C54-TiSi₂(111)/Si(001) interface with N substituted for Si, 1.12×10¹⁴/cm²; r2SCAN (remark: another sort of site lies lower; the reference site may not be converged; an idealized interface; this method failed its lab check); segregation energy relative to bulk silicon: -2.49 eV; segregation energy E_seg referenced to C54-TiSi₂ bulk (negative = favors interface): -2.95 eV; partition energy E_part, TiSi₂ (C54) vs. silicon, positive if the dopant prefers Si: 0.46 eV
Te-for-Si substitution at the rough interface of SiO₂ with (001)-oriented Si, 0.42×10¹⁴/cm²; r2SCAN (remark: an idealized interface; this method failed its lab check); segregation energy relative to bulk silicon: -1.68 eV; electron potential energy step due to the dopant, SiO₂ side minus Si side: 0.01 eV
O in place of As at the interface of ErAs(001) on GaAs(001), ending in As, 1.56×10¹⁴ per cm²; r2SCAN (remark: the reference site may not be converged; a lone dopant may differ; an idealized interface; this method failed its lab check on Si and Ge); interfacial segregation energy relative to bulk GaAs: -3.03 eV; interfacial segregation energy relative to bulk ErAs: -1.19 eV; partition energy E_part (in ErAs − in GaAs): -1.85 eV
Cd in place of Al, Ga or In at the interface of In0.5Al0.5As on In0.5Ga0.5As(001), 0.72×10¹⁴ per cm²; r2SCAN; interfacial segregation energy relative to bulk In₀.₅Ga₀.₅As: 0.04 eV; interfacial segregation energy relative to bulk In₀.₅Al₀.₅As: -0.14 eV
N in place of Ge or Si at the interface of Si0.5Ge0.5 on Si(111), 1.95×10¹⁴ per cm²; HSE06 (remark: another sort of site lies lower; the alloy is an ordered stand-in); segregation energy relative to bulk silicon: -0.18 eV; interfacial segregation energy relative to bulk Si₀.₅Ge₀.₅: -0.30 eV; partitioning energy (bulk Si₀.₅Ge₀.₅ minus bulk Si): 0.13 eV
N_Si at the TiSi(010)/Si(110) interface, 1.59×10¹⁴/cm²; r2SCAN (remark: another sort of site lies lower; a nearly equal site gives another shift; the contact is strongly strained; an idealized interface; this method failed its lab check); segregation energy relative to bulk silicon: -2.19 eV; interfacial segregation energy relative to bulk TiSi: -1.60 eV; partitioning energy (bulk TiSi minus bulk Si): -0.59 eV
TiN(001) contact on In₀.₅Ga₀.₅As(001) with Zn at the Ga or In site of the interface, 1.44×10¹⁴/cm²; r2SCAN (remark: an idealized interface; this method failed its lab check on Si and Ge); interfacial segregation energy relative to bulk In₀.₅Ga₀.₅As: -0.33 eV
Co_Ni at the NiSi₂(001)/Si(001) interface, 0.84×10¹⁴/cm²; r2SCAN (remark: an idealized interface; this method failed its lab check); interfacial segregation energy relative to bulk NiSi₂: 0.17 eV; change in the conduction-band Schottky barrier with dopant segregation (doped − undoped): 0.00 eV
N-for-Si substitution at the rough interface of SiO₂ with (001)-oriented Si, 1.69×10¹⁴/cm²; HSE06 (remark: another sort of site lies lower; the reference site may not be converged; a lone dopant may differ; an idealized interface; this method failed its lab check); segregation energy relative to bulk silicon: -1.82 eV
interstitial chlorine segregated at the PtSi(110)/Si(111) interface, 1.3×10¹⁴/cm²; r2SCAN (remark: another sort of site lies lower; a lone dopant may differ; an idealized interface; this method failed its lab check); segregation energy relative to bulk silicon: -2.62 eV; interfacial segregation energy relative to bulk PtSi: -5.04 eV; partitioning energy (bulk PtSi minus bulk Si): 2.43 eV; change in the conduction-band Schottky barrier with dopant segregation (doped − undoped): 0.00 eV
Na_i at the GaAs/Ge(110) heterointerface, 1.46×10¹⁴/cm²; HSE06; segregation energy relative to bulk germanium: -0.12 eV; interfacial segregation energy relative to bulk GaAs: -0.15 eV; partitioning energy (bulk GaAs minus bulk Ge): 0.03 eV
NiSi₂(110) contact to Si(110) with tellurium substituted for silicon at the interface, 1.59×10¹⁴/cm²; HSE06 (remark: an idealized interface; the same calculation in r2SCAN failed its lab check); segregation energy relative to bulk silicon: -1.36 eV; interfacial segregation energy relative to bulk NiSi₂: -1.55 eV; partitioning energy (bulk NiSi₂ minus bulk Si): 0.19 eV; change in the conduction-band Schottky barrier with dopant segregation (doped − undoped): -0.18 eV
As_Si substitutional impurity at the CoSi₂(111)∥Si(111) interface, type-B orientation, 1.95×10¹⁴/cm²; r2SCAN (remark: the contact is strongly strained; an idealized interface; this method failed its lab check); segregation energy relative to bulk silicon: -0.79 eV; interfacial segregation energy relative to bulk CoSi₂: -1.02 eV; partitioning energy (bulk CoSi₂ minus bulk Si): 0.23 eV
As_Si at the NiSi(101)/Si(111) interface, 1.95×10¹⁴/cm²; HSE06 (remark: a lone dopant may differ; an idealized interface; the same calculation in r2SCAN failed its lab check); segregation energy relative to bulk silicon: -1.08 eV; interfacial segregation energy relative to bulk NiSi: -1.09 eV; partitioning energy (bulk NiSi minus bulk Si): 0.02 eV; change in the conduction-band Schottky barrier with dopant segregation (doped − undoped): 0.10 eV
C49-TiSi₂(010)/Si₀.₅Ge₀.₅(001) contact with Er replacing Ti at the interface, 0.81×10¹⁴/cm²; r2SCAN (remark: an idealized interface; this method failed its lab check); dopant segregation energy, C49-TiSi₂ bulk to interface: -1.32 eV; change in the conduction-band Schottky barrier with dopant segregation (doped − undoped): 0.01 eV
Sb substituting for Si at the type-A NiSi₂(111)/Si(111) interface, 1.95×10¹⁴/cm²; r2SCAN (remark: a nearly equal site gives another shift; a lone dopant may differ; an idealized interface; this method failed its lab check); segregation energy relative to bulk silicon: -0.56 eV; interfacial segregation energy relative to bulk NiSi₂: -1.34 eV; partitioning energy (bulk NiSi₂ minus bulk Si): 0.78 eV; change in the conduction-band Schottky barrier with dopant segregation (doped − undoped): -0.26 eV
N_Si at the Er₃Si₅(112̄1)/Si(001) interface, 1.69×10¹⁴/cm²; r2SCAN (remark: another sort of site lies lower; the reference site may not be converged; a lone dopant may differ; an idealized interface; this method failed its lab check); segregation energy relative to bulk silicon: -2.48 eV; interfacial segregation energy relative to bulk Er₃Si₅: -0.81 eV; partitioning energy (bulk Er₃Si₅ minus bulk Si): -1.67 eV
SiO₂/Si(111) graded interface with Sb substituted for Si, 1.95×10¹⁴/cm²; HSE06 (remark: a nearly equal site gives another shift; an idealized interface; this method failed its lab check); segregation energy relative to bulk silicon: 0.11 eV
S in place of Si at the interface of Ti5Si3(10-11) on Si(001), 1.69×10¹⁴ per cm²; r2SCAN (remark: another sort of site lies lower; the contact is strongly strained; a lone dopant may differ; an idealized interface; this method failed its lab check); interfacial segregation energy relative to bulk Ti₅Si₃: -0.22 eV
B in place of Ge or Si at the interface of Ge on Si(001), 1.69×10¹⁴ per cm²; r2SCAN; segregation energy relative to bulk silicon: -0.35 eV; segregation energy relative to bulk germanium: 0.11 eV; partition energy ΔE_part (in Ge relative to in Si): -0.46 eV
O_i at the Si₀.₅Ge₀.₅/Si(110) heterointerface, 1.19×10¹⁴/cm²; HSE06 (remark: the alloy is an ordered stand-in); segregation energy relative to bulk silicon: -0.20 eV; interfacial segregation energy relative to bulk Si₀.₅Ge₀.₅: 0.02 eV; partitioning energy (bulk Si₀.₅Ge₀.₅ minus bulk Si): -0.22 eV; change in the band offsets of Si₀.₅Ge₀.₅ relative to Si: 0.00 eV
Pt_Al at the Al(001)/Si(001) interface, 1.69×10¹⁴/cm²; r2SCAN (remark: the contact is strongly strained; an idealized interface; this method failed its lab check); segregation energy relative to bulk aluminum: -0.41 eV
interstitial H at the Mo(110)/4H-SiC(0001) interface, 1.22×10¹⁴/cm²; HSE06 (remark: the contact is strongly strained; the reference site may not be converged; a lone dopant may differ; an idealized interface; the same calculation in r2SCAN failed its lab check on Si and Ge); interface segregation energy relative to bulk 4H-SiC: -2.96 eV; segregation energy relative to bulk molybdenum: -0.90 eV; transfer energy of the impurity from bulk 4H-SiC to bulk Mo: -2.06 eV
germanium replacing gallium at the TiN(111)-on-GaN(101̄0) interface, 0.76×10¹⁴/cm²; r2SCAN (remark: a nearly equal site gives another shift; the reference site may not be converged; an idealized interface; this method failed its lab check on Si and Ge); interfacial segregation energy relative to bulk GaN: -1.28 eV